## Mn2CrSe6 (C2/m, monoclinic)
r2SCAN+rVV10 results
electronic density of states near the Fermi level (within about 0.2 eV): 0.288 states/eV per atom
spin polarization near E_F: 58.04 %
largest local magnetic moment (spin contribution): 3.314 μ_B

## Ba2Cu4Sn3Bi (P-4m2)
HSE06 results
electronic density of states near the Fermi level (within about 0.2 eV): 0.391 states/eV per atom

## WN2 (R-3m)
HSE03 results
electronic density of states near the Fermi level (within about 0.2 eV): 0.257 states/eV per atom
mean magnitude of the group velocity on the Fermi surface: 5.645 10⁵ m/s
VRH shear modulus G: 68.56 GPa
VRH-averaged elastic modulus E: 193.2 GPa
C11: 446.0 GPa
C12: 304.0 GPa

## Cd2Au2AsSb (P3m1)
r²SCAN results
electronic density of states near the Fermi level (within about 0.2 eV): 0.286 states/eV per atom

## Ba2Li6In (P-3m1), +3% uniaxial strain along [0001], other dimensions held
HISS results
remark: doubtful: the k-mesh, or the interpolation on it, may be too coarse
electronic density of states near the Fermi level (within about 0.2 eV): 0.412 states/eV per atom
energy relative to the unstrained structure: 1.457 meV/atom
stress along the uniaxial loading direction (positive for tension): 0.636 GPa

## YZnAl (Imm2, orthorhombic), on the lattice of YZnGa
N12 results
electronic density of states near the Fermi level (within about 0.2 eV): 0.650 states/eV per atom

## TiRh2Al (Fm-3m), on the lattice of TiCo2Al
r²SCAN results
electronic density of states near the Fermi level (within about 0.2 eV): 0.648 states/eV per atom
mean magnitude of the group velocity on the Fermi surface: 3.243 10⁵ m/s

## TlRhSe2 (R-3m, rhombohedral), on the lattice of KRhSe2
r²SCAN results
electronic density of states near the Fermi level (within about 0.2 eV): 0.303 states/eV per atom
mean magnitude of the group velocity on the Fermi surface: 3.411 10⁵ m/s